## NbRuCo4 in No. 216, +1.5% biaxial strain in the (111) plane
rSCAN results
electronic DOS in a window of about ±0.2 eV centered on the Fermi energy: 0.795 states/eV per atom
spin polarization around the Fermi energy: -35.51 %
highest spin moment of any atom: 1.870 μB

## CaVNO2 in I4/mcm, on the lattice of CaTaNO2
DFT-r2SCAN results
electronic DOS in a window of about ±0.2 eV centered on the Fermi energy: 0.212 states/eV per atom

## Ni3Rh5 in No. 123
BEEF-vdW results
electronic DOS in a window of about ±0.2 eV centered on the Fermi energy: 1.700 states/eV per atom

## Nb2Hf2C3 in R3m
DFT-PBEsol results
electronic DOS in a window of about ±0.2 eV centered on the Fermi energy: 0.409 states/eV per atom

## CrV2MoO6 in R3, -2.4% biaxial strain in the (0001) plane
AM05 results
electronic DOS in a window of about ±0.2 eV centered on the Fermi energy: 0.578 states/eV per atom
spin polarization around the Fermi energy: -12.21 %
highest spin moment of any atom: 1.801 μB

## Gd3S2F4 in No. 139, +3% uniaxial strain along [001]
DFT-r2SCAN results
remark: doubtful: the average over energy may be far from the value at the Fermi level itself, and can even change the other way
electronic DOS in a window of about ±0.2 eV centered on the Fermi energy: 1.163 states/eV per atom

## LaAgIn5 in No. 123, -1.5% biaxial strain in the (001) plane
DFT-r2SCAN results
remark: doubtful
electronic DOS in a window of about ±0.2 eV centered on the Fermi energy: 0.403 states/eV per atom

## RhNi7 in Fm-3m
DFT-HSE06 results
electronic DOS in a window of about ±0.2 eV centered on the Fermi energy: 0.382 states/eV per atom
spin polarization around the Fermi energy: -43.81 %
highest spin moment of any atom: 1.140 μB

## Ru2AgCu5 in P3m1
vdW-DF-C09 results
remark: doubtful: the average over energy may be far from the value at the Fermi level itself, and can even change the other way
electronic DOS in a window of about ±0.2 eV centered on the Fermi energy: 0.811 states/eV per atom

## Pt4Ni5 in No. 139, +0.8% biaxial strain in the (001) plane
DFT-PBEsol results
electronic DOS in a window of about ±0.2 eV centered on the Fermi energy: 1.675 states/eV per atom
spin polarization around the Fermi energy: -52.91 %
highest spin moment of any atom: 0.753 μB
strain energy per atom: 1.281 meV atom⁻¹
mean in-plane normal stress in the tension-positive convention: 2.146 GPa

## TiCo4Ge3 in No. 139, at 9 GPa
DFT-r2SCAN results
electronic DOS in a window of about ±0.2 eV centered on the Fermi energy: 0.246 states/eV per atom
spin polarization around the Fermi energy: 77.20 %
highest spin moment of any atom: 1.044 μB

## PdTe5 in C2/m, -1% biaxial strain in the (001) plane
PBEsol+SOC results
electronic DOS in a window of about ±0.2 eV centered on the Fermi energy: 0.220 states/eV per atom

## WAl8 in No. 139
DFT (LDA) results
electronic DOS in a window of about ±0.2 eV centered on the Fermi energy: 0.482 states/eV per atom

## Zr2TlN in P63/mmc
DFT-PBEsol results
electronic DOS in a window of about ±0.2 eV centered on the Fermi energy: 0.427 states/eV per atom

## La2MnIr4As3 in P-4m2
DFT (LDA) results
remark: not the ground state
electronic DOS in a window of about ±0.2 eV centered on the Fermi energy: 0.555 states/eV per atom
spin polarization around the Fermi energy: 12.53 %
highest spin moment of any atom: 2.000 μB

## Pt2Ni3Pb4 in No. 156, at 6 GPa
DFT-HSE06 results
electronic DOS in a window of about ±0.2 eV centered on the Fermi energy: 0.351 states/eV per atom

## PtCu3 in No. 25
LDA+SOC results
electronic DOS in a window of about ±0.2 eV centered on the Fermi energy: 0.375 states/eV per atom
average electron speed at the Fermi level: 5.565 10⁵ m/s

## Ta2W5 in C2/m, +3% biaxial strain in the (001) plane
vdW-DF3-opt2 results
electronic DOS in a window of about ±0.2 eV centered on the Fermi energy: 0.440 states/eV per atom

## Ti3Co2Cu2Al in No. 25
DFT-PBEsol results
electronic DOS in a window of about ±0.2 eV centered on the Fermi energy: 1.004 states/eV per atom
spin polarization around the Fermi energy: -9.21 %
highest spin moment of any atom: 0.534 μB

## TaPd8 in I4/mmm
AM05 results
electronic DOS in a window of about ±0.2 eV centered on the Fermi energy: 0.784 states/eV per atom

## CoZn in Pmmn
WC results
electronic DOS in a window of about ±0.2 eV centered on the Fermi energy: 0.659 states/eV per atom
average electron speed at the Fermi level: 3.304 10⁵ m/s
spin polarization around the Fermi energy: -34.67 %
highest spin moment of any atom: 1.296 μB

## Pt2PdNiSi4 in No. 6
DFT-PBEsol results
electronic DOS in a window of about ±0.2 eV centered on the Fermi energy: 0.267 states/eV per atom

## hexagonal niobium diboride
DFT-r2SCAN results
electronic DOS in a window of about ±0.2 eV centered on the Fermi energy: 0.338 states/eV per atom
average electron speed at the Fermi level: 8.424 10⁵ m/s

## NbSi4C5 in No. 160
DFT-PBEsol results
electronic DOS in a window of about ±0.2 eV centered on the Fermi energy: 0.364 states/eV per atom

## NiCuAl2 in No. 44, +1% biaxial strain in the (001) plane
AM05 results
electronic DOS in a window of about ±0.2 eV centered on the Fermi energy: 0.395 states/eV per atom
average electron speed at the Fermi level: 6.462 10⁵ m/s

## AgPt4Zn3 in I4/mmm, on the lattice of MgPt4Zn3
HLE17 results
electronic DOS in a window of about ±0.2 eV centered on the Fermi energy: 0.207 states/eV per atom

## Tl4SSe in No. 12, -2.4% biaxial strain in the (010) plane
DFT-r2SCAN results
electronic DOS in a window of about ±0.2 eV centered on the Fermi energy: 0.064 states/eV per atom

## La2Zn5Sn3 in No. 115, on the lattice of La2Zn5Ga3
DFT-r2SCAN results
electronic DOS in a window of about ±0.2 eV centered on the Fermi energy: 0.276 states/eV per atom

## LuPt2Al2 in P4/nmm, -2% uniaxial strain along [110]
DFT-r2SCAN results
electronic DOS in a window of about ±0.2 eV centered on the Fermi energy: 0.429 states/eV per atom
strain energy per atom: 3.804 meV atom⁻¹
uniaxial stress (tension positive): -3.476 GPa

## W2Co3PtNi2 in No. 25, -1.5% uniaxial strain along [001]
DFT-r2SCAN results
electronic DOS in a window of about ±0.2 eV centered on the Fermi energy: 0.734 states/eV per atom
strain energy per atom: 2.460 meV atom⁻¹
uniaxial stress (tension positive): -4.248 GPa

## Ni5Si3 in No. 65
DFT-PBEsol results
electronic DOS in a window of about ±0.2 eV centered on the Fermi energy: 0.443 states/eV per atom

## Y2IrPd3 in No. 166, at 12 GPa
HISS results
electronic DOS in a window of about ±0.2 eV centered on the Fermi energy: 0.532 states/eV per atom